Task: estimate the vdW-DF2 result for Ni3Se4 [R-3m].
Answer: electronic density of states near the Fermi level (within about 0.2 eV) 0.559 states/eV per atom

Q: What does r²SCAN give for Pt5NiGe3 [Amm2] (at 6 GPa)?
A: The lattice constant a is 3.531 Å, the unit-cell parameter b is 11.41 Å, the length of lattice vector c is 6.479 Å, the density is 15.92 g/cc, the mean distance to the closest neighbouring atom is 2.437 Å and the min. Ge–1NN distance is 2.363 Å.